Computed values

compound  space group  case  functional  CBM depth below vacuum [eV]
tetragonal ordered Ge₀.₂₅Si₀.₇₅(110) surface  I4̄2d  H-passivated thin film, t = 11.6 Å  r2SCAN  3.52
rhombohedral MgCdSeTe(112̄0) surface  R3m  11.0-Å-thick slab  PBEsol  3.81
rhombohedral HgAsP(112̄0) surface  R3m  8.7-Å-thick slab  optB88-vdW  4.56
hexagonal KBaSb(112̄0) surface  P6₃/mmc  11.9-Å-thick slab  PBEsol  2.38